First-principles data

We ran r²SCAN+rVV10 on an N atom (in C10H31N5Ta; bonded to 2 C and Ta; one of 4 alike) of reacted Ta(NMe2)5 (turned into C10H31N5Ta (with H from the slab, on O)) on amorphous SiO2 with 4.1 OH per nm² (coverage 0.69 per nm²) (remark: one small patch, and a learned potential made the glass; the surface is metastable, as it has a lower form; other products may be lower) and found that its r(N-C) is 1.45 Å, its r(N-Ta) is 2.05 Å and its vertical position with respect to the top non-H surface atom prior to adsorption is 1.3 Å. We ran r²SCAN+rVV10 on an N atom (bonded to 3 C, and to Ru of the surface) of intact adsorbed NMe3 on O(2×2)/Ru(0001) surface with hcp-site O at 1/4 ML coverage (coverage 0.99 per nm²) and found that its r(N-C) is 1.48 Å, its nitrogen–ruthenium bond distance to the surface is 2.41 Å and its vertical position with respect to the top non-H surface atom prior to adsorption is 1.3 Å. When an N atom (in C2H6N; bonded to 2 C, and to 2 Mo of the surface) of the adsorbed product of the step SiMe3(NMe2) → SiMe3* + NMe2* on adsorbate-free Mo(110) (coverage 0.89 per nm²) is calculated with r²SCAN+rVV10 (remark: the product may have lower forms), the r(N-C) is 1.47 Å, the nitrogen–molybdenum bond distance to the surface is 2.21 Å and the vertical position with respect to the top non-H surface atom prior to adsorption is 1.8 Å.